{"formula": "bare (111) slab of bixbyite-phase Y2O3", "case": "surface Y atom (bonded to 5 O, and to Cl of the adsorbate; 1.1 Å below the adsorbate-free surface's top heavy atom; Y-O 2.17 to 2.55 Å, Y-adsorbate Cl 2.91 Å) beside reacted HfCl4 (split into Cl3Hf (on O and Y) and Cl (on Y)), θ = 0.52 nm⁻²", "xc": "PBEsol ΔSCF on r2SCAN+rVV10 geometries", "remark": "its lab check passed, but had no case like this; its calibration, in a metal, may not carry over; other products may be lower; less sure for a transition metal in a compound", "Y 3d5/2 BE (vs. E_vac of the adsorbate-free surface, one-point calibration to experiment) [eV]": 161.35}